Computed values

[r2SCAN+SOC] AgPd₆Pt in No. 123, neutral platinum antisite on the palladium site (next to 2 Ag, 8 Pd and 2 Pt), 32 atoms/cell: density of electronic states g(E) within roughly 0.4 eV on either side of the Fermi level = 1.345 states/eV per atom
[DFT (LDA)] Ag2CuNTe4 in P-421m: density of electronic states g(E) within roughly 0.4 eV on either side of the Fermi level = 0.491 states/eV per atom
[DFT-HSE06] NiSr₂Si₃ in No. 25: density of electronic states g(E) within roughly 0.4 eV on either side of the Fermi level = 0.295 states/eV per atom
[DFT-PBEsol] AlPtCoMn in No. 216, neutral aluminum monovacancy, 32 atoms/cell: density of electronic states g(E) within roughly 0.4 eV on either side of the Fermi level = 0.400 states/eV per atom, cell spin magnetic moment = 37.12 Bohr magnetons, largest local magnetic moment (spin contribution) = 3.254 Bohr magnetons
[HISS] SnAl₄Y in No. 216: density of electronic states g(E) within roughly 0.4 eV on either side of the Fermi level = 0.457 states/eV per atom
[LAK] BiSnAg in No. 216, magnesium replacing silver, sublattice concentration 1/8: density of electronic states g(E) within roughly 0.4 eV on either side of the Fermi level = 0.333 states/eV per atom
[r2SCAN+SOC] Sc4RhPdGa2 in R-3m, Nb substituting for Sc (next to 4 Ga, 3 Pd and 1 Rh), 1 in 16: density of electronic states g(E) within roughly 0.4 eV on either side of the Fermi level = 0.564 states/eV per atom
[DFT-HSE06] Zr3TiN4 in I4/mmm, Hf substituting for Zr (site 1 of 2), 8.33% Hf: density of electronic states g(E) within roughly 0.4 eV on either side of the Fermi level = 0.317 states/eV per atom
[DFT-r2SCAN] Mo₃B₂ in No. 127, germanium replacing molybdenum (6-fold site), with 4.17% germanium: density of electronic states g(E) within roughly 0.4 eV on either side of the Fermi level = 0.485 states/eV per atom
[DFT-PBEsol] Mn3FeNi12 in Cmmm: density of electronic states g(E) within roughly 0.4 eV on either side of the Fermi level = 0.987 states/eV per atom, near-EF spin polarization = 4.69 %, largest local magnetic moment (spin contribution) = 3.130 Bohr magnetons
[BLYP] AlB2-type ZrB₂, lead replacing zirconium, sublattice concentration 1/8: density of electronic states g(E) within roughly 0.4 eV on either side of the Fermi level = 0.152 states/eV per atom
[DFT-PBEsol] Ga₁₂PtY₄ in No. 229, germanium replacing gallium (9-fold site), sublattice concentration 1/24 (remark: doubtful): density of electronic states g(E) within roughly 0.4 eV on either side of the Fermi level = 0.294 states/eV per atom